## bare Si(100), with buckled dimers (p(2×2)), one impact of a neutral 12 eV He atom, incident along the normal, aimed at a point 0.1 Å from the middle of the widest gap between the top atoms, on a line that passes 2.00 Å from Si 1.4 Å below the top and 0.10 Å from Si 2.7 Å below the top, slab at 0 K, depths below the host's highest atom, negative above it
r2SCAN molecular dynamics results
remark: one trajectory, not a mean
potential energy change at 0.5 fs: 0.07 eV
potential energy change at 3.3 fs: 0.29 eV
potential energy change at 6 fs: 1.21 eV
potential energy change at 9 fs: 4.07 eV
potential energy change at 13.5 fs: 10.67 eV
potential energy change at 14.9 fs: 8.61 eV